Calculated properties

Task: estimate the PBEsol ΔSCF on HSE06 geometries result for an O atom (bonded to 2 Al at 1.72 to 1.93 Å and 1 In at 2.11 Å; 2.4 Å from the defect's centre; 0.9 Å into the amorphous Al2O3 from the interface) at an O vacancy (charge +2; 0.1 Å into the amorphous In3GaZn2O8 from the interface) in a stack of amorphous Al2O3 on an amorphous In3GaZn2O8 substrate (remark: atoms' shifts narrowly missed their lab check; one small model of the interface; includes a wider rearrangement of the stack; atoms move off their sites; includes this model's interface dipole).
Answer: core-level O 1s binding-energy shift (relative to the mean line inside the amorphous In3GaZn2O8 without the defect) 0.75 eV, initial-state part of the O 1s shift (relative to the mean line inside the amorphous In3GaZn2O8 without the defect) -0.14 eV and final-state (screening) part of the O 1s shift (relative to the mean line inside the amorphous In3GaZn2O8 without the defect) 0.89 eV

Task: estimate the PBEsol + non-self-consistent spin-orbit coupling on rescaled r2SCAN geometries result for a free-standing 0.94 nm thick (110) film of Rh in Fm-3m (7 atomic layers, 300 K, current along [1-10]) (remark: not checked against measurements; functionals differ widely on its moments).
Answer: ballistic conductance per width 20.5 G₀/nm, ballistic conductance per cross-sectional area 1.70 ×10¹⁵ S/m², ratio to the bulk's ballistic conductance per area 0.744 and ratio to the bulk's conductivity (at the same constant relaxation time) 0.520

Task: estimate the HSE06 on r2SCAN geometries result for an In atom (bonded to 4 O; to 5 O without the defect; 2.37 Å from the defect) at an O vacancy (charge +2; the missing O was bonded to 2 In and 2 Zn; nearest metals Zn at 2.0 Å, In at 2.4 Å, In at 2.4 Å, Zn at 3.0 Å and Ga at 3.4 Å) in amorphous mixed oxide of indium, gallium and zinc in the atomic proportions 1:1:2 (remark: such values missed their lab check, which had only other elements; a learned potential made the glass; includes a lasting rearrangement of the glass).
Answer: quadrupole coupling C_Q of ¹¹⁵In 569 MHz

Q: What does transition-state theory on optB88-vdW//r2SCAN+rVV10 give for the reaction HfCp(NMe2)3 → Hf(C5H5)(NMe2)2* + NMe2* (HfCp(NMe2)3 = (cyclopentadienyl)tris(dimethylamido)hafnium) at a full inhibitor layer of pyridine (bound by pyridine → C5H4N* + ½ H2; 4.7 per nm²), less one molecule per cell, on W(110) (clean surface) (cell footprint 1.48 nm², gas pressure set to 10 Pa) (remark: not checked against measurements; a structure isn't fully relaxed; from a constrained structure, not a true saddle; the final products' energy is unknown; the inhibitors move aside, over an unknown barrier; with estimated vibrations)?
A: The log10 of the net rate per site in s⁻¹, ignoring competing reactions (150 °C) is -34.6, the log10 of the net rate per site in s⁻¹, ignoring competing reactions (250 °C) is -29.3 and the log10 of the net rate per site in s⁻¹, ignoring competing reactions (350 °C) is -25.7.

Task: estimate the transition-state theory on PBE0-D3(BJ) with Lindemann falloff result for the gas-phase reaction AlH2(MeCp) → AlH3 + cyclo[C(CH2)CHCHCHCH] (remark: the same calculation in ωB97M-V missed its lab check on main-group rates; the saddle lies below the separated products; a bond opens before this saddle, over an unknown barrier).
Answer: log10 of an upper bound on the rate constant in s⁻¹ (300 °C, in 100 Pa of N2) -4.5

Q: What does r2SCAN+rVV10 give for the reaction Si2H6(g) → SiH3* + SiH3* (dissociative adsorption; SiH3 goes to the Ge atom and SiH3 to the Si atom) at the two atoms of one dimer (bare Ge and bare Si) on otherwise H-passivated Ge(001)-2×1 surface (cell cross-section 2.56 nm² parallel to the surface) (remark: this method missed its lab check on barriers)?
A: The activation barrier (from the adsorbed state) is 0.66 eV, the transition-state energy (relative to the separated reactants) is 0.13 eV, the reverse barrier is 2.49 eV and the overall barrier (largest rise from any state to a later one) is 0.66 eV.

Task: estimate the r2SCAN meta-GGA result for the Σ77 (8-23)[11-2] symmetric tilt grain boundary in diamond-cubic Si (remark: from thin grains and few k-points, so it can be tenths of an eV off).
Answer: highest occupied level relative to the bulk valence band maximum -0.14 eV and lowest empty level relative to the bulk conduction band minimum 0.27 eV

Q: What does LAK on r2SCAN geometries give for a Ga atom (bonded to 4 O; 2.78 Å from the defect) at interstitial H (charge -1; as H on metal; nearest metals Zn at 1.6 Å, Zn at 1.7 Å, Ga at 2.8 Å, Zn at 3.3 Å and Ga at 3.3 Å) in amorphous mixed oxide of indium, gallium and zinc in the atomic proportions 2:1:2 (remark: such values missed their lab check; a learned potential made the glass; usually not the lowest form at this charge)?
A: The quadrupole coupling C_Q of ⁷¹Ga is 11.4 MHz.

Q: What does GGA-PBEsol give for the band of the antisymmetric C-H stretch of CH3 bonded to Si (6 modes per cell) at the reacting site after the step O-H* + SiMe3Cl → O-SiMe3* + HCl on amorphous SiO2 with 4.1 OH/nm² (cell covering 1.5 square nanometres) (remark: not checked against measurements; one small patch, and a learned potential made the glass; the product may have lower forms)?
A: The infrared intensity (per cell, field normal to the surface) is 5.0 km/mol.

Task: estimate the r2SCAN meta-GGA result for interstitial O2 in amorphous Ga-Zn-O (Ga:Zn = 1:2) (0 charge state, spin-triplet O2 molecule, neither O coordinated to a metal) (remark: a learned potential made the glass).
Answer: O-O bond length 1.207 Å, highest harmonic wavenumber of the defect's atoms, with the host held 1587 cm-1 and mean Bader charge of that O -0.03 e

Task: estimate the r2SCAN+rVV10 result for SiH2Cl2 adsorbed on fluorinated anatase TiO2(101), with 5.2 terminal F and 5.2 bridging F per nm² (molecular adsorbate, areal density 0.86 nm⁻²).
Answer: deformation energy of the surface 0.01 eV, deformation energy of the adsorbate 0.00 eV, interaction energy of the deformed adsorbate and surface -0.36 eV, nonlocal dispersion term of the adsorption energy -0.25 eV, zero-point energy change on adsorption 0.02 eV and highest harmonic wavenumber of the adsorbate 2293 cm-1

Task: estimate the rev-vdW-DF2 on r2SCAN+rVV10 geometries result for the reaction Si-O + H2O → Si-OH + H-O of one molecule with one Si-O bond in amorphous Zn2SiO4 network (for one 1.62 Å Si–O bond chosen for a low-energy transition state, attacked Si bonded to 4 O, leaving O bonded to 1 Si and 2 Zn at 95° and 142° to that bond) (remark: barely checked against measurements; a learned potential made the glass; other bonds change too; probably about 0.2 eV too low, to judge by coupled cluster on molecules; the search is unsure in glasses with a metal; the attacked bond doesn't fully break; includes a lasting rearrangement of the glass).
Answer: transition-state energy (relative to the free gas and the empty glass) 0.09 eV

Task: estimate the PBEsol ΔSCF on r2SCAN+rVV10 geometries result for a surface N atom (bonded to 2 H and Si, and to C of the adsorbate; 1.1 Å below the adsorbate-free surface's top heavy atom) beside reacted benzaldehyde (inserted into a surface Si-N bond) on Si3N4 (amorphous, 4.3 NH2 + 4.3 NH per nm²) (surface concentration Γ = 0.86 nm⁻²) (remark: its lab check passed, but had no case like this; one small patch, and a learned potential made the glass; the surface is metastable, as it has a lower form; other products may be lower).
Answer: core-level N 1s binding energy (from the vacuum level of the adsorbate-free surface, calibrated to one measured line) 404.22 eV and core-level N 1s binding-energy shift (relative to the substrate's own line) 3.06 eV

Task: estimate the r2SCAN meta-GGA result for interstitial hydrogen close to the interface between Al2O3 and GaN(0001) (amorphous Al2O3 side of interface 1, 0.6 Å in, GaN Ga face (0001), bonds to 1 O when q = +1, to 1 Al when q = -1) (remark: one site in one model; shallow levels aren't counted; its depth differs with its charge).
Answer: stable charge across the gap of GaN 1 e

Q: What does scalar-relativistic PBE0 give for an isolated neutral Li–Ir atom pair (ΔE = E_pair − ΣE_atom, lowest electronic state identified) (remark: not checked against measurements; lacks spin-orbit coupling, which matters here)?
A: The interaction energy (0.7 Å apart) is 120.5 eV, the interaction energy (0.8 Å apart) is 71.66 eV, the interaction energy (0.9 Å apart) is 42.90 eV, the interaction energy (1 Å apart) is 25.83 eV, the interaction energy (1.1 Å apart) is 15.76 eV and the interaction energy (1.2 Å apart) is 9.863 eV.

Q: What does r2SCAN meta-GGA give for a substrate-free layer, 0.41 nm thick, parallel to the (111) plane of NiAl in Pm-3m (5-layer slab, Al-terminated on both sides) (remark: not checked against measurements)?
A: The excess energy over the bulk crystal (0 K, surplus atoms referred to Al metal) is 0.550 eV/atom and the excess energy per nominal surface area (0 K, surplus atoms referred to Al metal) is 1.55 J/m².

Task: estimate the PBE0-D3(BJ)//ωB97X-D3(BJ) result for the gas-phase protolysis Ir(MeCp)(cod) + CH3OH → Ir(CH3O)(cod) + MeCpH (MeCpH: 1-methylcyclopentadiene, cod: 1,5-cyclooctadiene) (remark: the same calculation in ωB97M-V missed its lab check on transition metals' reaction enthalpies).
Answer: reaction enthalpy at 298 K 187.5 kJ/mol

Task: estimate the r2SCAN+rVV10 result for monoclinic (P21/c) ZrO2 with Si on 6.25% of the cation sites (stress-free, one quasi-random Zr30Si2O64 cell) (remark: not checked against measurements).
Answer: energy relative to the polar Pca21 phase -27.8 meV per formula unit

Q: What does rev-vdW-DF2 on r2SCAN+rVV10 geometries give for one Cl2 molecule in amorphous Si4O5N2 network (most stable site in a single supercell, center 2.42 Å from the nearest unperturbed host atom, shortest guest–host distance d(Cl–O) = 2.84 Å) (remark: not checked against measurements; a learned potential made the glass; for the intact gas, which may also react with the glass)?
A: The solution energy (from the free gas, negative if bound) is -0.01 eV.

Q: What does ωB97X-D3(BJ) give for gaseous AsO(OH)⁺ (doublet, cation of: hydroxooxoarsenic)?
A: The harmonic wavenumber (mode 1 of 6 in ascending order) is 241 cm-1, the harmonic wavenumber (mode 2 of 6 in ascending order) is 518 cm-1, the harmonic wavenumber (mode 3 of 6 in ascending order) is 740 cm-1, the harmonic wavenumber (mode 4 of 6 in ascending order) is 835 cm-1, the harmonic wavenumber (mode 5 of 6 in ascending order) is 907 cm-1 and the harmonic wavenumber (mode 6 of 6 in ascending order) is 3719 cm-1.

Task: estimate the PBEsol + Boltzmann transport with a constant mean free path result for TiOsP in P-62m (r2SCAN lattice parameters and atomic positions) (remark: the same calculation in r2SCAN missed its lab check; a component's sign depends on the scattering that is assumed; so anisotropic that a polycrystal's value can lie far from the mean).
Answer: ordinary weak-field Hall coefficient at 295 K (negative if electron-like) (field along a) 0.461 ×10⁻¹⁰ m³/C, ordinary weak-field Hall coefficient at 295 K (negative if electron-like) (field along c) 9.54 ×10⁻¹⁰ m³/C and ordinary weak-field Hall coefficient at 295 K (negative if electron-like) (averaged over directions) 3.48 ×10⁻¹⁰ m³/C

Task: estimate the RPBE on rescaled r2SCAN geometries result for a substrate-free layer, 1.91 nm thick, parallel to the (110) plane of IrAl in Pm-3m (9-layer slab).
Answer: density of states at the Fermi level 0.253 states/(eV atom)

Task: estimate the harmonic transition-state theory on rev-vdW-DF2 result for the reaction SiOCH(CH3)2* → CH3CH(CH3)O* + Si* on Si-terminated C54-TiSi2(111) (remark: this method missed its lab check on barriers).
Answer: log10 of the forward rate constant in s⁻¹ (200 °C) 3.3, log10 of the forward rate constant in s⁻¹ (300 °C) 4.8 and log10 of the forward rate constant in s⁻¹ (400 °C) 6.0

Task: estimate the r2SCAN on r2SCAN+rVV10 geometries result for a slab model of the orthorhombic Pca21 Hf0.5Zr0.5O2 (111) surface (free-standing, 3 cation layers) (adsorbed OH⁻/H⁺ pairs at 1 per 45 Å² (anion on the positive face, cation on the negative), alternately stacked Hf and Zr planes, polar direction parallel to c) (remark: not checked against measurements).
Answer: surface energy (mean of both faces, relative to the crystal and free H2O at 0 K) 1.02 J/m2, energy relative to the bulk monoclinic (P21/c) phase and free H2O at 0 K 534.1 meV per cation, energy of the crystal that it was cut from relative to the bulk monoclinic (P21/c) phase 54.6 meV per cation and energy change from the bare film (per pair of charges put on the faces, taking up H2O, negative if favorable) -1.915 eV

Q: What does r2SCAN ΔSCF on r2SCAN+rVV10 geometries give for a C atom (in CH3Zn; bonded to 3 H and Zn) of reacted ZnMe2 (split into CH3Zn (on Ir) and CH3 (on Ir)) on bare Ir(111) slab (surface concentration Γ = 0.98 nm⁻²) (remark: not checked against measurements; other products may be lower; a charge-transfer final state, so the main line may lie higher)?
A: The core-level C 1s binding-energy shift (relative to C bonded to 3 H and Zn in gaseous ZnMe2, after adding the adsorbate-free surface's work function) is -1.41 eV and the final-state (screening) part of the C 1s shift (relative to C bonded to 3 H and Zn in gaseous ZnMe2, after adding the adsorbate-free surface's work function) is -2.13 eV.

Task: estimate the RPBE result for PtCd in P4/mmm (remark: not checked against measurements).
Answer: electron-phonon coupling constant λ 0.174, transport electron-phonon coupling constant λ_tr (along a) 0.200, transport electron-phonon coupling constant λ_tr (along c) 0.172 and logarithmic average phonon energy ω_log 8.49 meV

Q: What does transition-state theory with Eckart tunneling on ωB97M-V//ωB97X-D3(BJ) give for the gas-phase oxidative addition PtCl2(CO) + Si2H6 → Pt(SiH3)2Cl2(CO) (remark: this method missed its lab check on rates; in ωB97M-V at 300 °C it's limited by collisions, so only an upper bound; overstated, as the saddle lies below the reactants; may be far slower at low pressure)?
A: The log10 of the rate constant in cm³ molecule⁻¹ s⁻¹ (100 °C, high-pressure limit) is -9.5, the log10 of the rate constant in cm³ molecule⁻¹ s⁻¹ (200 °C, high-pressure limit) is -9.5, the log10 of the rate constant in cm³ molecule⁻¹ s⁻¹ (300 °C, high-pressure limit) is -9.4 and the log10 of the rate constant in cm³ molecule⁻¹ s⁻¹ (400 °C, high-pressure limit) is -9.5.

Task: estimate the ωB97M-V//r2SCAN+rVV10 result for hydroxylated monoclinic ZrO2(-111) (4.5 bridging OH per nm²) with adsorbed HfBr4 (molecular adsorbate, areal density 0.75 nm⁻²) (remark: not checked against measurements; a bond of the surface opens).
Answer: adsorption energy (negative if bound) -3.68 eV

Q: What does HSE06 ΔSCF on r2SCAN geometries give for an O atom (neighbours Ga at 1.85 Å (which has 4 O), Ga at 1.97 Å (5 O), In at 2.13 Å (6 O); 2.36 Å from the defect) at an O vacancy holding one H (charge +1; as H on metal; the missing O was bonded to 2 Ga and 1 Zn; nearest metals Ga at 1.9 Å, Zn at 1.9 Å, Ga at 2.4 Å, Ga at 2.4 Å and Ga at 3.4 Å) in amorphous mixed oxide of indium, gallium and zinc in the atomic proportions 2:1:1 (remark: not checked against measurements; a learned potential made the glass; without the cell's charged background, about 0.2 eV higher per unit of positive charge)?
A: The core-level O 1s binding-energy shift (relative to its element's mean in the defect-free film) is 0.32 eV.

Task: estimate the r2SCAN meta-GGA result for (111) cleavage through a layer of substitutional As on Cu sites in Cu in Fm-3m (1 As per 4 primitive in-plane unit cells (planar density 4.52 × 10¹⁴ cm⁻²), electrically neutral cell, cleaved between layers initially 2.06 Å apart, As on the relaxed fracture surface).
Answer: work function (of the face with As) 4.64 eV

Task: estimate the r2SCAN ΔSCF result for the nearest metal to an H on metal at an O vacancy holding two H (charge 0) in amorphous InGaZnO4 quenched at 270 K/ps (remark: not checked against measurements; a learned potential made the glass; some sites include a lasting rearrangement of the glass).
Answer: core-level Ga 2p binding-energy shift (relative to its element's mean in the defect-free film, mean over 8 sites where that is Ga) 0.10 eV, core-level Ga 2p binding-energy shift (relative to its element's mean in the defect-free film, lowest of 8 sites where that is Ga) -0.10 eV, core-level Ga 2p binding-energy shift (relative to its element's mean in the defect-free film, highest of 8 sites where that is Ga) 0.33 eV, scatter (1σ) of the core-level Ga 2p binding-energy shift (over 8 sites where that is Ga) 0.14 eV, core-level Zn 2p binding-energy shift (relative to its element's mean in the defect-free film, mean over 5 sites where that is Zn) 0.15 eV and core-level Zn 2p binding-energy shift (relative to its element's mean in the defect-free film, lowest of 5 sites where that is Zn) 0.09 eV

Q: What does HSE06 on r2SCAN geometries give for an In atom (bonded to 6 O; 3.26 Å from the defect) at interstitial H (charge -1; as H on metal; nearest metals Zn at 1.8 Å, In at 2.0 Å, In at 2.1 Å, Zn at 3.2 Å and In at 3.3 Å) in amorphous mixed oxide of indium, gallium and zinc in the atomic proportions 10:1:1 (remark: such values missed their lab check, which had only other elements; a learned potential made the glass; usually not the lowest form at this charge)?
A: The quadrupole coupling C_Q of ¹¹⁵In is 159 MHz.